Simulation summary

Crystal & Symmetry & Case & Theory & Remark & Result & observed \\
\hline
tetragonal La₂MnAlO₆ & P4/mmm, #123 & - & r2SCAN meta-GGA & doubtful & net magnetic moment μ 0.40 μ_B/atom & - \\
β-silicon nitride & P6₃/m, #176 & (0001) in-plane biaxial strain of +2.25% & GFN1-xTB (tight binding) & - & reciprocal of the direction-averaged inverse hole effective mass 1.854 mₑ; ΔE vs. the undeformed cell 14.30 meV per atom; mean in-plane stress σ∥ (positive = tensile) 8.780 GPa & - \\
body-centered cubic nickel & - & - & DFT (PBE) & doubtful: the cell is unstable against strain in DFT & elastic tensor component C11 133.1 GPa; elastic tensor component C12 212.2 GPa; elastic tensor component C44 148.1 GPa & - \\
tetragonal Sr₂PbNbO₆ & P4/mmm, #123 & - & SevenNet-l3i5 (machine-learned potential) & - & mean atomic volume 15.2 Å³ per atom & - \\
monoclinic NbPtSe₂Te₂ & P2/m, #10 & - & MACE-MPA-0 (machine-learned potential) & doubtful: it includes the strain energy of another functional's geometry & E_form -0.40 eV per atom & - \\
monoclinic ordered Sn₀.₂₅Si₀.₇₅O₂ & C2/m, #12 & (010) in-plane biaxial strain of -1% & PET-OMat-S (machine-learned potential) & - & ΔE vs. the undeformed cell 2.279 meV per atom; mean in-plane stress σ∥ (positive = tensile) -4.190 GPa & - \\
cubic Fe₂Zn₂OF₆ & Fd3̄m, #227 & - & PBE+U & - & net magnetic moment μ 0.00 μ_B/atom & - \\
trigonal WSiC₂ & P3m1, #156 & (0001) in-plane biaxial strain of +1% & DFT (PBEsol) & - & mean atomic volume 11.6 Å³ per atom & - \\
SnZnS₂ & - & atomically thin sheet & HSE06@PBE & - & computed minimum direct band gap 2.868 eV & - \\
tetragonal CoNiCu & I4mm, #107 & - & MACE-MPA-0 (machine-learned potential) & without LO-TO splitting & highest optical phonon frequency at Γ 233 cm⁻¹ & - \\
monoclinic Rb₃Bi₂ & C2/c, #15 & - & PET-OMAD-S (machine-learned potential) & - & E_form -0.32 eV per atom & - \\
MgSb2TiS6 & R3 & - & r2SCAN meta-GGA & - & computed minimum direct band gap 0.977 eV & - \\
orthorhombic Ca₂FeNiO₅ & Ima2, #46 & - & r2SCAN meta-GGA & - & net magnetic moment μ 0.67 μ_B/atom & - \\
BaSrOS & P4/mmm & - & DFT (PBE) & doubtful & reciprocal of the direction-averaged inverse hole effective mass 1.165 mₑ & - \\
monoclinic In₃P₂As & Cm, #8 & - & MACE-MPA-0 (machine-learned potential) & without LO-TO splitting & highest optical phonon frequency at Γ 317 cm⁻¹ & - \\
trigonal C₇Si₅ & P3m1, #156 & - & SevenNet-l3i5 (machine-learned potential) & - & mean atomic volume 9.6 Å³ per atom & - \\
rhombohedral ordered BiSbS₁.₅Se₁.₅ & R3m, #160 & - & PET-OMat-S+D3(BJ) (machine-learned potential) & - & mean atomic volume 26.1 Å³ per atom & - \\
orthorhombic ferric arsenate (FeAsO₄) & Cmcm, #63 & - & DFT (PBEsol) & - & density 4.634 g cm⁻³; ⟨dNN⟩ 1.746 Å; lattice constant a 5.497 Å; b lattice parameter 8.111 Å; unit cell dimension c 6.261 Å; avg. NN distance at the As site (4 neighbors) 1.719 Å & FeAsO4 (monoclinic, P21/c): density = 4.32 g/cm³ (single crystal, specific gravity) \\
hexagonal W₂MoN₃ & P6̄m2, #187 & +2% biaxial strain parallel to (0001), zero out-of-plane strain & DFT (PBEsol) & - & ⟨dNN⟩ 2.178 Å; d_min(W–first shell) 2.153 Å; maximum first-shell bond length around tungsten 2.205 Å & - \\
MgSc2HfO6 & P-3m1 & - & MACE-MPA-0 (machine-learned potential) & doubtful: it relaxed to a cell whose proportions differ from the given one's by over 8% & K0 117 GPa & - \\
orthorhombic Zr₃GeO₈ & Pmmm, #47 & - & DFT-LDA & doubtful: it includes the strain energy of another functional's geometry & E_form -3.21 eV per atom & - \\
NbSe2 & - & sheet, -2.4% biaxial strain in its plane & DFT (PBE) & - & ⟨dNN⟩ 2.597 Å; thickness excluding van der Waals radii 3.414 Å; d_min(Nb–first shell) 2.597 Å; maximum first-shell bond length around niobium 2.597 Å & - \\
Ge5SnSiC5 & Pm & +0.5% uniaxial strain along [010] & DFT (PBEsol) & - & lattice constant a 6.151 Å; b lattice parameter 3.266 Å; unit cell dimension c 8.331 Å; density 5.658 g cm⁻³; ⟨dNN⟩ 1.932 Å; d_min(C–first shell) 1.561 Å & - \\
orthorhombic ScTaAlAs & Pmmn, #59 & - & r2SCAN meta-GGA & - & density 7.070 g cm⁻³; ⟨dNN⟩ 2.629 Å; lattice constant a 3.466 Å; b lattice parameter 5.360 Å; unit cell dimension c 8.288 Å; avg. NN distance at the Al site (6 neighbors) 2.744 Å & - \\